First-principles data

- (0001) Nd3GaC3 surface (space group P6_3/m): r²SCAN+D4 E_surf 0.93 J/m²
- orthorhombic ZnSiN2: HSE06 N_v*K* (electrons, HSE06) 1, HSE06 conduction-band effective mass in the light-mass direction 0.34 mₑ, m_e* (HSE06, heaviest direction) 0.39 mₑ, min[E_CB2(k) − E_CB1(k)] for k near the CBM (HSE06) 1.9 eV, assured Fermi surface complexity factor for electrons from HSE06 1, assured electron density-of-states effective mass (HSE06) 0.35 mₑ
- Ba2SrTeO6 (space group R-3): r²SCAN average volume per atom 15.9 Å³ per atom
- Ba2NiSn6 (space group P-3m1), (21-30) surface, no spin: r²SCAN E_surf 0.42 J/m²
- CeNiPtGe2 (space group P2_1/m): r²SCAN net magnetic moment μ 0.00 μB/atom
- PdP4F12 (space group I-43m): G0W0 with spin-orbit coupling theoretical band gap 7.66 eV
- yavapaiite-type BaGe(PO4)2 (space group C2/m): r²SCAN+rVV10 ρ_calc 4.32 g/cc, signed distance to the hull of all other phases (positive above) -43 meV/atom, cohesive energy 5.63 eV per atom
- ThCoGe (space group P4/nmm), treated as non-magnetic: r²SCAN formation energy per atom -0.49 eV per atom
- Ba4Sr2Y3Sb3O18 (space group P1): r²SCAN theoretical band gap 4.73 eV
- (201) Ti2Cr2C3 surface (space group C2/m): r²SCAN vacuum work function 4.11 eV
- PdAg (space group P4/nmm): r²SCAN ρ_calc 11.13 g/cc, signed distance to the hull of all other phases (positive above) 25 meV/atom, cohesive energy 3.54 eV per atom, DOS at the Fermi level 0.47 per eV per atom
- HoO(NO3) (space group Aem2), (100)-oriented surface: band alignment in G0W0 (on r²SCAN's bands) (remark: 4f levels left out) ionization energy (G0W0) 9.65 eV, E_vac − E_CBM (G0W0, most stable face) 3.73 eV
- CSe2 (space group I-42d), no spin: r²SCAN ρ_calc 4.87 g/cc, cohesive energy 3.50 eV per atom
- CdZnSe2 (space group I-42d): r²SCAN bulk modulus K 58 GPa
- (100) AgBe16Sn15As32 surface (space group P-4): r²SCAN E_surf 0.93 J/m²
- YBiTe3 (space group R-3m): r²SCAN+rVV10 ρ_calc 6.46 g/cc, signed distance to the hull of all other phases (positive above) 41 meV/atom, cohesive energy 3.82 eV per atom; vs experiment: YBiTe3 (Bi2Te2S type, R-3m): density = 6.78 g/cm³ (directly measured density)